r2SCAN on HSE06 geometries predicts that Be on C's site next to S on C's site in C in Fd-3m (charge -1, spin 1/2, about Cs symmetry, nucleus: S with 3 C at 1.70 to 1.78 Å and 1 Be at 1.76 Å, part of the defect and with the most spin) (remark: the isotropic part lacks core polarization) has an isotropic ³³S hyperfine coupling a of 23.3 MHz and an axial ³³S hyperfine coupling b (A∥ = a + 2b) of 23.7 MHz. HSE06 gives the Ag_Zn-S_O associate in ZnO (zinc(II) oxide) (charge 0, spin 1/2, about C3v symmetry, nucleus: S with 3 Zn at 2.27 Å and 1 Ag at 2.32 Å, part of the defect, 2.32 Å from the atom with the most spin) (remark: the isotropic part lacks core polarization) an isotropic ³³S hyperfine coupling a of 47.5 MHz and an axial ³³S hyperfine coupling b (A∥ = a + 2b) of 33.3 MHz.